Simulation summary

Q: What does PBEsol give for substitutional Si on the Mo site at the 1/2⟨111⟩ screw dislocation in Mo (#229) (Burgers vector 1/2⟨111⟩, line along ⟨111⟩, one defect per 8.1 Å of line)?
A: The distance between Si and its closest neighboring atom at the core is 2.59 Å, the Löwdin atomic charge of Si at the dislocation core is -0.36 e, the distance of the lowest-energy site from the dislocation core centre is 1.6 Å and the excess Voronoi cell volume at its preferred segregation site in the solute-free core is 3.3 %.